DFT results

Formula  System  Method  Remark  Result
reaction PtCl2(CO)2* → PtCl2(CO)* + CO* on Si-terminated PtSi(011) (axes b < a < c) precovered with 5.7 I per nm²  cell cross-section 1.58 nm^2  harmonic transition-state theory on r2SCAN+rVV10//rev-vdW-DF2  the same calculation in rev-vdW-DF2 missed its lab check on clean surfaces' barriers; the surface itself rearranges; it may split as it lands; the layer rearranges into a higher form than its reference, and a lower one may exist; getting through the layer probably has a higher barrier; only an estimate, as no saddle converged; may be too fast, as any rise to the separated fragments isn't counted  log10(k1/s⁻¹), forward step, T = 200 °C -2.3; log10(k1/s⁻¹), forward step, T = 300 °C 0.4; log10(k1/s⁻¹), forward step, T = 400 °C 2.3
RuCl4* → RuCl3* + Cl* on CsCl-type RuSi(110), Ru/Si termination, 4.1 N(CH3)2 per nm² precoverage  cell cross-section 0.97 nm^2  harmonic transition-state theory on optB88-vdW//rev-vdW-DF2  the same calculation in rev-vdW-DF2 missed its lab check on clean surfaces' barriers; the surface itself rearranges; the layer rearranges into a higher form than its reference, and a lower one may exist; an adsorbed state may be short-lived; the saddle has no imaginary mode on a rigid slab; may be too fast, as any rise to the separated fragments isn't counted  log10(k1/s⁻¹), forward step, T = 200 °C 7.5; log10(k1/s⁻¹), forward step, T = 300 °C 8.5; log10(k1/s⁻¹), forward step, T = 400 °C 9.2
O2* dissociation to 2 O* on Ru(0001) pre-covered with 5.9 Cl atoms/nm²  cell cross-section 1.02 nm^2  harmonic transition-state theory on rev-vdW-DF2  this method missed its lab check on clean surfaces' barriers  log10(k1/s⁻¹), forward step, T = 200 °C 12.8; log10(k1/s⁻¹), forward step, T = 300 °C 12.9; log10(k1/s⁻¹), forward step, T = 400 °C 12.9; log10 of the reverse rate constant in s⁻¹ at 300 °C, per site at unit coverages -15.7
SiH3N(CH3)2* → SiH2N(CH3)2* + H* on Ni/Si-terminated NiSi(111) with 8.6 preadsorbed CO per nm²  cell cross-section 1.16 nm^2  harmonic transition-state theory on rev-vdW-DF2  this method missed its lab check on clean surfaces' barriers; the surface itself rearranges; the barrier may be too high, as the path starts above the reactants' lowest state; the layer rearranges into a higher form than its reference, and a lower one may exist; may be too fast, as any rise to the separated fragments isn't counted  log10(k1/s⁻¹), forward step, T = 200 °C 2.7; log10(k1/s⁻¹), forward step, T = 300 °C 4.2; log10(k1/s⁻¹), forward step, T = 400 °C 5.3
the reaction N2H4* → NH2NH* + H* on Ir(111) precovered with 1.9 (EtCp) per nm²  1.61 nm² cell  harmonic transition-state theory on r2SCAN+rVV10//rev-vdW-DF2  the same calculation in rev-vdW-DF2 missed its lab check on clean surfaces' barriers  log10(k1/s⁻¹), forward step, T = 200 °C 5.7; log10(k1/s⁻¹), forward step, T = 300 °C 6.8; log10(k1/s⁻¹), forward step, T = 400 °C 7.5; log10 of the reverse rate constant in s⁻¹ at 300 °C, per site at unit coverages 5.7
cyclo[CCHCHCHCH](ads) → cyclo[CCCHCHCH](ads) + H(ads) over Al/Cu-terminated θ-CuAl2(101)  -  harmonic transition-state theory on r2SCAN+rVV10//rev-vdW-DF2  the same calculation in rev-vdW-DF2 missed its lab check on barriers  log10(k1/s⁻¹), forward step, T = 200 °C 0.2; log10(k1/s⁻¹), forward step, T = 300 °C 2.4; log10(k1/s⁻¹), forward step, T = 400 °C 4.0; log10 of the reverse rate constant in s⁻¹ at 300 °C, per site at unit coverages 2.1
surface reaction SiCl4_ad → SiCl3_ad + Cl_ad on Si-terminated NiSi2(111) in the presence of 15.6 coadsorbed Ni per nm²  cell cross-section 1.15 nm^2  harmonic transition-state theory on rev-vdW-DF2  this method missed its lab check on clean surfaces' barriers; DFT didn't follow the whole path  log10(k1/s⁻¹), forward step, T = 200 °C 10.0; log10(k1/s⁻¹), forward step, T = 300 °C 10.5; log10(k1/s⁻¹), forward step, T = 400 °C 10.9; log10 of the reverse rate constant in s⁻¹ at 300 °C, per site at unit coverages 1.3; log10 of the reactive sticking probability at 300 °C 0.0
reaction Ni(CH2CHCH2)2* → Ni(CH2CHCH2)(CH2CHCH)* + H* on Ni-terminated δ-Ni2Si(100) (axes b < a < c) precovered with 2.9 CH2CHCH2 per nm²  cell cross-section 1.05 nm^2  harmonic transition-state theory on RPBE//rev-vdW-DF2  the layer rearranges into a higher form than its reference, and a lower one may exist; may be too fast, as any rise to the separated fragments isn't counted; the reactant is unbound in this method, so this means little  log10(k1/s⁻¹), forward step, T = 200 °C 2.2; log10(k1/s⁻¹), forward step, T = 300 °C 3.9; log10(k1/s⁻¹), forward step, T = 400 °C 5.1
splitting of chemisorbed Ti(CH3)Cl3 into adsorbed Ti(CH2)Cl3 and a hydrogen adatom on Al-terminated Al3Ti(110)  -  harmonic transition-state theory on r2SCAN+rVV10//rev-vdW-DF2  the same calculation in rev-vdW-DF2 missed its lab check on barriers  log10(k1/s⁻¹), forward step, T = 200 °C 0.4; log10(k1/s⁻¹), forward step, T = 300 °C 2.6; log10(k1/s⁻¹), forward step, T = 400 °C 4.2; log10 of the reverse rate constant in s⁻¹ at 300 °C, per site at unit coverages 5.7; log10 of the reactive sticking probability at 300 °C 0.0
dissociation of adsorbed Al(CH3)2Cl into Al(CH3)2* and Cl* on the Al/Ir-terminated (110) surface of IrAl at a Cl precoverage of 7.8 nm⁻²  cell cross-section 1.02 nm^2  harmonic transition-state theory on rev-vdW-DF2  this method missed its lab check on clean surfaces' barriers; the surface itself rearranges; the layer rearranges into a higher form than its reference, and a lower one may exist; an adsorbed state may be short-lived; it may split as it lands; no saddle was found on the path; may be too fast, as any rise to the separated fragments isn't counted; the reactant is unbound in this method, so this means little  log10(k1/s⁻¹), forward step, T = 200 °C 4.8; log10(k1/s⁻¹), forward step, T = 300 °C 6.5; log10(k1/s⁻¹), forward step, T = 400 °C 7.7
elementary step SiH2I2* → SiH2I* + I* on tetragonal MoSi2(112) (Si termination) with N(CH3)2 pre-adsorbed at 4.0 per nm²  cell cross-section 1.24 nm^2  harmonic transition-state theory on RPBE//rev-vdW-DF2  the barrier may be too high, as the path starts above the reactants' lowest state; the surface itself rearranges; the layer rearranges into a higher form than its reference, and a lower one may exist; DFT didn't follow the whole path; the reactant is unbound in this method, so this means little  log10(k1/s⁻¹), forward step, T = 200 °C -15.4; log10(k1/s⁻¹), forward step, T = 300 °C -10.5; log10(k1/s⁻¹), forward step, T = 400 °C -7.0
reaction Ni(tmeda)(C2H5)Cl* → Ni(tmeda)(C2H4)Cl* + H* on Al-terminated NiAl(100)  tmeda: tetramethylethylenediamine  harmonic transition-state theory on r2SCAN+rVV10//rev-vdW-DF2  the same calculation in rev-vdW-DF2 missed its lab check on barriers; a bond is so stretched that an adsorbate may be little more than its pieces; a pose with a barely broken bond is lower; the path may rise further; only an estimate, as no saddle converged  log10(k1/s⁻¹), forward step, T = 200 °C 11.5; log10(k1/s⁻¹), forward step, T = 300 °C 11.8; log10(k1/s⁻¹), forward step, T = 400 °C 12.1
reaction Ru(tmm)(CO)3* → Ru(CH2C(CH)CH2)(CO)3* + H* on Al-terminated RuAl(100) precovered with 6.2 CH3 per nm²  1.61 nm² cell, tmm: trimethylenemethane  harmonic transition-state theory on r2SCAN+rVV10//rev-vdW-DF2  the same calculation in rev-vdW-DF2 missed its lab check on clean surfaces' barriers; the barrier may be too high, as the path starts above the reactants' lowest state; the barrier may be too low, as DFT didn't follow the whole path; may be too fast, as any rise to the separated fragments isn't counted  log10(k1/s⁻¹), forward step, T = 200 °C -6.7; log10(k1/s⁻¹), forward step, T = 300 °C -3.2; log10(k1/s⁻¹), forward step, T = 400 °C -0.7; decadic logarithm of the reactive sticking coefficient at 300 °C in the absence of blocking by the layer -14.2
reaction Rh(MeCp)(chd)* → Rh(MeCp)* + chd* on Rh(211)  chd: 1,3-cyclohexadiene  harmonic transition-state theory on r2SCAN+rVV10//rev-vdW-DF2  the same calculation in rev-vdW-DF2 missed its lab check on barriers; an adsorbate's ring lies on the surface, and has nearly left its metal; DFT didn't follow the whole path; the slab's lower magnetic state isn't used  log10(k1/s⁻¹), forward step, T = 200 °C 11.8; log10(k1/s⁻¹), forward step, T = 300 °C 12.0; log10(k1/s⁻¹), forward step, T = 400 °C 12.2; log10 of the reverse rate constant in s⁻¹ at 300 °C, per site at unit coverages -7.8
reaction CoCp2* → Co(cyclo[CCHCHCHCH])(Cp)* + H* on Co/Si-terminated CoSi(100) precovered with 2.6 N(CH3)2 per nm²  cell cross-section 1.56 nm^2  harmonic transition-state theory on rev-vdW-DF2  this method missed its lab check on clean surfaces' barriers; may be too fast, as any rise to the separated fragments isn't counted  log10(k1/s⁻¹), forward step, T = 200 °C 10.0; log10(k1/s⁻¹), forward step, T = 300 °C 10.5; log10(k1/s⁻¹), forward step, T = 400 °C 10.8
the reaction Ti(N(CH3)2)Cl* → Ti(N(CH3)2)* + Cl* on Si/Ti-terminated Ti5Si3(0001)  -  harmonic transition-state theory on optB88-vdW//rev-vdW-DF2  the same calculation in rev-vdW-DF2 missed its lab check on barriers; the program warned about an electronic state  log10(k1/s⁻¹), forward step, T = 200 °C 8.3; log10(k1/s⁻¹), forward step, T = 300 °C 9.1; log10(k1/s⁻¹), forward step, T = 400 °C 9.6; log10 of the reverse rate constant in s⁻¹ at 300 °C, per site at unit coverages 6.7